crystal	space group	case	method	remark	result
HfRh4Zn2Ga	P4/mmm	neutral hafnium vacancy (VHf), 32-site supercell	r²SCAN+SOC	-	density of electronic states g(E) within roughly 0.4 eV on either side of the Fermi level 0.373 states/eV per atom
K3TiNb2O9	P-3m1	neutral O interstitial, 30-atom cell	r²SCAN-L	-	density of electronic states g(E) within roughly 0.4 eV on either side of the Fermi level 0.001 states/eV per atom
SrMg4Y3	P4/mmm	-	PBEsol	-	density of electronic states g(E) within roughly 0.4 eV on either side of the Fermi level 1.020 states/eV per atom
Nb3WMn8	P3m1	-	r²SCAN+rVV10	-	density of electronic states g(E) within roughly 0.4 eV on either side of the Fermi level 1.341 states/eV per atom
La2Rh4GaAs3	C222	-	r²SCAN+SOC	-	density of electronic states g(E) within roughly 0.4 eV on either side of the Fermi level 0.624 states/eV per atom
SrCr4Se8	R-3m	vanadium dopant on a chromium site (site 1 of 2), 1/8 substitution	r2SCAN	-	density of electronic states g(E) within roughly 0.4 eV on either side of the Fermi level 0.329 states/eV per atom; degree of spin polarisation around EF 72.21 %; cell spin magnetic moment 19.54 Bohr magnetons; max. atomic spin moment ms 2.977 Bohr magnetons
LaZnSi	P63/mmc	neutral Zn interstitial, 24-atom cell	PBEsol	-	density of electronic states g(E) within roughly 0.4 eV on either side of the Fermi level 0.472 states/eV per atom
Mo3Cr	P4/mmm	-	r²SCAN+SOC	-	density of electronic states g(E) within roughly 0.4 eV on either side of the Fermi level 0.649 states/eV per atom
Ta3NbC4	R-3m	-	r²SCAN+SOC	-	density of electronic states g(E) within roughly 0.4 eV on either side of the Fermi level 0.313 states/eV per atom
TiTa5Al2C4	P-3m1	-	r²SCAN-L	-	density of electronic states g(E) within roughly 0.4 eV on either side of the Fermi level 0.247 states/eV per atom
Hf2NbAl	P4/mmm	neutral Hf vacancy, 32-atom cell	r2SCAN	-	density of electronic states g(E) within roughly 0.4 eV on either side of the Fermi level 0.946 states/eV per atom
Pt5GaBi	P4/mmm	-	r2SCAN	-	density of electronic states g(E) within roughly 0.4 eV on either side of the Fermi level 0.390 states/eV per atom
Y5Pd2Ag	Fmmm	neutral silver vacancy (VAg), 32-site supercell	r2SCAN	-	density of electronic states g(E) within roughly 0.4 eV on either side of the Fermi level 1.010 states/eV per atom
Zr6PtPd	Pm-3	-	PBEsol	-	density of electronic states g(E) within roughly 0.4 eV on either side of the Fermi level 1.112 states/eV per atom
TaMo3Se6Te2	P1	neutral Mo interstitial, 24-atom cell	SG4	doubtful: the cells may differ in a second way, such as a distortion that only some of them made, so their differences needn't come from the stated change	density of electronic states g(E) within roughly 0.4 eV on either side of the Fermi level 0.297 states/eV per atom
FeGe2	I4/mcm	Pb substituting for Ge, 1 in 16	PBEsol	-	density of electronic states g(E) within roughly 0.4 eV on either side of the Fermi level 0.573 states/eV per atom; degree of spin polarisation around EF -29.40 %; cell spin magnetic moment 8.838 Bohr magnetons; max. atomic spin moment ms 1.264 Bohr magnetons
Pt2Ga2Al	P-3m1	-	HISS	-	density of electronic states g(E) within roughly 0.4 eV on either side of the Fermi level 0.156 states/eV per atom
Y2IrSi2	C2/m	manganese dopant on an iridium site (MnIr), 1/6 substitution	PBEsol	-	density of electronic states g(E) within roughly 0.4 eV on either side of the Fermi level 0.612 states/eV per atom
Pd4Cu3In2	C2/m	-	PBEsol	-	density of electronic states g(E) within roughly 0.4 eV on either side of the Fermi level 0.371 states/eV per atom
Co2PdNi6	C2/m	neutral palladium-on-nickel antisite defect (PdNi) (next to 3 Co and 9 Ni), 36-site supercell	r2SCAN	-	density of electronic states g(E) within roughly 0.4 eV on either side of the Fermi level 1.021 states/eV per atom; degree of spin polarisation around EF -73.05 %; cell spin magnetic moment 33.83 Bohr magnetons; max. atomic spin moment ms 2.047 Bohr magnetons
Ca3TlN	Pm-3m	-	r²SCAN+SOC	-	density of electronic states g(E) within roughly 0.4 eV on either side of the Fermi level 0.594 states/eV per atom
WTiMo2Se7S	P1	intermediate defect pair	TM	-	density of electronic states g(E) within roughly 0.4 eV on either side of the Fermi level 0.349 states/eV per atom
SrZn	Pnma	-	PBEsol+D3(BJ)	-	density of electronic states g(E) within roughly 0.4 eV on either side of the Fermi level 0.888 states/eV per atom
TaIr	Pmma	-	HISS	-	density of electronic states g(E) within roughly 0.4 eV on either side of the Fermi level 0.572 states/eV per atom